Simulation summary

Formula	Symmetry	Case	Method	Remark	Result
otherwise H-covered Si0.5Ge0.5(001)-2×1, strained to the lattice of Si (−2.0%)	-	reaction SiHCl3(g) → SiHCl2* + Cl* (dissociative adsorption) at the two atoms of one dimer (bare Ge and bare Ge), 2.36 nm² cell	HSE06-D3(BJ)//r2SCAN+rVV10 with a ωB97M-V cluster correction	r2SCAN+rVV10 missed its lab check on barriers; one random arrangement of the alloy	forward reaction barrier from the adsorbed state 0.59 eV; TS energy vs. separated reactants 0.00 eV; reverse activation barrier Ea(rev) 1.75 eV; overall energy barrier (largest rise from any state to a later one) 0.59 eV
bare Co(0001) surface	-	surface Co atom (bonded to 9 Co, and to 2 F of the adsorbate; 0.1 Å above the adsorbate-free surface's top heavy atom) beside reacted XeF2 (split into Xe (with no bond to the surface) and 2 × F (on Co)), coverage 1.19 per nm²	r2SCAN ΔSCF on r2SCAN+rVV10 geometries	its lab check passed, but had no case like this; other products may be lower; about the mean of a spin-split line	cobalt 2p3/2 core-electron binding energy shift (ΔCEBE) from the same level in the substrate -0.06 eV; initial-state contribution to the Co 2p3/2 core-level shift relative to the substrate peak -0.20 eV; ΔBE_final(Co 2p3/2) vs. substrate peak 0.14 eV
N2H4(ad) on a Rh(111) slab preloaded with 1.9 acac ligands per nm²	-	1.57 nm² cell, acac: acetylacetonate	RPBE//rev-vdW-DF2	the same calculation in rev-vdW-DF2 missed its lab check on clean surfaces; the clean surface's cell may differ in width	adsorption energy difference from the bare surface (positive if weaker) -0.18 eV
hydroxylated α-Al2O3(0001) (15.3 bridging OH/nm²)	-	band of the O-H stretch of hydrogen-bonded OH bonded to two Al and Hf (2 modes per cell) at the reacting site before the step O-H* + O-HfCl3* → (O)2HfCl2* + HCl (earlier: HfCl4 binds at O-H and loses Cl as HCl), 1.4 nm² cell	rev-vdW-DF2	-	mean length of the bonds involved in the stretch 1.000 Å
non-crystalline SiO2 with 4.1 surface OH groups per square nanometer	-	reaction O-H* + Hf(NMe2)4 → O-Hf(NMe2)3* + HNMe2 (Hf(NMe2)4 = tetrakis(dimethylamido)hafnium) at a full inhibitor layer of dichlorodimethylsilane (bound by SiMe2Cl2 + H* → SiC2H6Cl* + HCl; 2.8 per nm²), less one molecule per cell,, 1.45 nm² cell	optB88-vdW//r2SCAN+rVV10	not checked against measurements; one patch of a glass that a learned potential made; the slab has a lower form	ΔE, separated reactants → adsorbed products -2.10 eV; overall reaction energy, separated reactants to separated products -1.42 eV
amorphous-phase InGaZnO4	-	O atom (bonded to 2 In and 2 Ga; 2.56 Å from the defect) at an O vacancy (charge +2; the missing O was bonded to 1 In, 2 Ga and 1 Zn; nearest metals Ga at 2.2 Å, Ga at 2.2 Å, In at 2.3 Å, Zn at 2.7 Å and In at 3.3 Å)	HSE06 on r2SCAN geometries	such values missed their lab check; a learned potential made the glass; the sign means little, as η is near 1	¹⁷O NMR quadrupolar coupling parameter C_Q 1.47 MHz
CH/CoSi2(110), Co/Si-terminated surface	-	1.21 nm² cell	r2SCAN+rVV10//rev-vdW-DF2	not checked against measurements; the surface itself rearranges; lies above a mixture of thinner and denser layers in rev-vdW-DF2	mean formation energy per adsorbate at 7.4 per nm², against CH4(g) and H2(g) 1.35 eV
the gas-phase ion-pair formation e⁻ + PHMe2 → PHMe⁺ + CH3⁻ + e⁻	-	-	r2SCAN-D4//ωB97X-D3(BJ)	not checked against measurements	0 K thermochemical threshold energy 11.81 eV
the aqueous cleavage of the Al-O bond of [Al(OH)3-OSi(OH)3]⁻ (a cluster model of a silicate of Al) by water	-	3 further explicit waters, in pure water, hydrolysis	ωB97M-V/SMD//B3LYP-D4	this method missed its lab check; the metal has fewer neighbors than in many solids, so may react far more easily than its film; the metal may hold too few waters; ωB97M-V's barriers on metals are below measured ones; forms with a further bridge, which can be much lower, were left out	gas-phase electronic component of the free-energy barrier at 25 °C 71.3 kJ/mol; implicit solvation term in ΔG‡ (25 °C) 16.8 kJ/mol; zero-point energy contribution to the Gibbs free energy of activation at 25 °C -19.1 kJ/mol; thermal enthalpy term ΔH‡_therm of the Gibbs energy of activation at 25 °C -4.5 kJ/mol; activation entropy term −TΔS‡ at 25 °C 8.6 kJ/mol
antipolar orthorhombic (Pbca) ZrO2 with In on 12.5% of the cation sites and compensating vacancies on 3.12% of the O sites	-	stress-free, one quasi-random Zr28In4O62 cell	HSE06 on r2SCAN+rVV10 geometries	not checked against measurements	calculated bandgap (counting any defect levels) 5.15 eV
hydroxylated bixbyite In2O3(111) surface with 3.4 bridging OH groups per nm²	-	C atom (in C2H5S; bonded to 3 H and C) of reacted EtSH (split into C2H5S (on In) and H (on O)), coverage 0.56 per nm²	r2SCAN+rVV10	other products may be lower	C–H bond length 1.09 Å; C–C bond length 1.52 Å; z − z(top heavy atom of the adsorbate-free surface) 2.6 Å
monoclinic hafnia	-	substitutional fluorine on the oxygen site (F(O)), threefold O site, charge -1, no free-carrier scattering, 1e20 defects/cm³, averaged over directions	PBEsol (partly with r2SCAN force constants) + T-matrix and Boltzmann transport	the same calculation in r2SCAN missed its lab check on dopants that give free carriers; the change in the bonds probably reaches beyond the atoms calculated; the host's anharmonic force constants fit less well than usual; sensitive to a small gap between the defect's levels	lattice thermal conductivity at 300 K with defect scattering from the mass difference only 13.1 W/mK
amorphous In-Ga-Zn oxide (In:Ga:Zn = 3:2:1)	-	O atom (bonded to 3 In; 3.45 Å from the defect) at interstitial H (charge -1; as H on metal; nearest metals In at 1.7 Å, In at 2.0 Å, Ga at 2.6 Å, Ga at 2.7 Å and Ga at 3.5 Å)	HSE06 on r2SCAN geometries	such values missed their lab check; a learned potential made the glass; usually not the lowest form at this charge	¹⁷O NMR quadrupolar coupling parameter C_Q 5.64 MHz
second intermediate in the aqueous cleavage of the Si-N bond of SiF3-NHSiH3 (a cluster model of silicon nitride) by water (helped by NH4⁺)	-	3 further explicit waters, etchant at 1 mol/L, associative path; at this point: adduct	ωB97M-V/SMD//B3LYP-D4	-	bond order (Wiberg) of the Si–N linkage to the departing fragment 0.69; central Si atomic charge (IAO) 1.96 e; IAO partial charge of the leaving nitrogen atom -1.17 e; bond order (Wiberg) of the new Si–O linkage 0.69
indium-doped wurtzite GaN (33.3% of cation sites)	-	(0001) film at +1% biaxial strain, one quasi-random Ga32In16N48 cell	r2SCAN+rVV10	-	average Born effective charge of Ga perpendicular to the c axis 2.71 e; mean transverse (Born) effective charge Z*T of Ga for displacement and polarization along c 2.81 e; average Born effective charge of In perpendicular to the c axis 2.79 e; mean transverse (Born) effective charge Z*T of In for displacement and polarization along c 2.98 e; average Born effective charge of N perpendicular to the c axis -2.74 e; mean transverse (Born) effective charge Z*T of N for displacement and polarization along c -2.87 e
clean gold (111) surface	-	ordered monolayer of the phosphonic acid C12H27O3P (R-PO(OH)2 → RPO3H* + ½ H2, R = dodecyl), 4.58 molecules per nm², 1 per cell	rev-vdW-DF2	not checked against measurements; without the herringbone reconstruction	average reaction energy per adsorbate (uncoated surface and gas as reference, negative = favourable) -1.38 eV; grafting energy per unit area from the vapour onto the ungrafted surface (negative = favourable) -6.3 eV/nm²; work function Φ of the uncoated substrate 5.44 eV
diamond cubic Si	Fd-3m	C on Si's site next to a vacancy of Si, net spin 1 μB at charge +1 and 0 μB at charge 0	DFT-r2SCAN	the spin is unsure; may be a broken-symmetry spin state; the carrier changes its orbital on the way; such barriers missed their lab check, and real ones can be far lower	electron capture barrier from Marcus theory (initial charge state +1) 0.59 eV; classical hole capture barrier at charge 0 from the configuration coordinate diagram 0.01 eV; Marcus hole-capture barrier, q = 0 0.01 eV
Cl substituting for Si at the coincidence interface of B20 CoSi(001) with Ti(0001)	-	one solute atom per 1.15 nm², matched at 6:15 surface cells, rotated by 0°, Ti strained by 3.4% and -0.5%	DFT-PBEsol	the same calculation in r2SCAN missed its lab check; an idealized interface, with no sites tried inside the Ti; the partner has distorted; a lower structure may exist; a lower, rearranged form isn't counted; the interface was relaxed in a higher electronic state; the conductor would break within itself first	ΔW_sep per solute atom (Rice-Wang), solute on the Ti fracture surface, negative for embrittlement -1.88 eV
gas-phase reaction Zn(C2H5)(dmap) → Zn(C2H5) + dmap	-	dmap: 1-dimethylamino-2-propoxide	a collision-limit estimate on PBE0-D3(BJ) with Lindemann falloff	not checked against measurements	log10(k_max / s⁻¹) at 300 °C in 100 Pa N2, with k_max an upper bound on the rate constant -13.9
single interstitial Sc atom in a-Al2O3	-	mean over cells' lowest sites	HSE06 on r2SCAN geometries	not checked against measurements; a learned potential made the glass; charge or spin leaves the guest in some cells	(3+/+) level relative to the valence band maximum 4.11 eV
SiO2/Si3N4 stack	-	N atom (bonded to 4 Si at 1.79 to 2.03 Å; 4.6 Å from the defect's centre; 3.0 Å into the amorphous Si3N4 from the interface) at an O vacancy (charge +2; 0.4 Å into the amorphous Si3N4 from the interface) in a stack	r2SCAN ΔSCF on HSE06 geometries	atoms' shifts narrowly missed their lab check; one small model of the interface	N 1s CLS vs. the same atom with the defect absent 1.91 eV
the reaction SiHCl3* → SiHCl2* + Cl* on W(110)	-	-	harmonic transition-state theory on rev-vdW-DF2	this method missed its lab check on barriers; it probably has a faster way to split; the saddle is mainly another motion than the bond's breaking	200 °C forward rate constant, log10(k/s⁻¹) 11.6; 300 °C forward rate constant, log10(k/s⁻¹) 11.7; 400 °C forward rate constant, log10(k/s⁻¹) 11.8; lg(k_rev/s⁻¹) at 300 °C, site-normalised, unit coverages -12.5; log10 of the probability of reaction per surface impingement from the gas at 300 °C -0.2
gaseous Ti(SiH3)4	-	name: tetrakis(silyl)titanium	B2GP-PLYP-D3(BJ)//ωB97X-D3(BJ)	not checked against measurements; spin-contaminated	vertical ionization energy 9.31 eV
isolated neutral Cu–Ru atom pair	-	lowest electronic state found, positive if the Ru end is positive	scalar-relativistic r2SCAN	-	dipole moment at a separation of 0.3 Å 0.24 D; dipole moment at a separation of 0.35 Å 1.61 D; dipole moment at a separation of 0.4 Å 2.24 D; dipole moment at a separation of 0.45 Å 2.34 D; dipole moment at a separation of 0.5 Å 4.91 D; dipole moment at a separation of 0.6 Å 3.70 D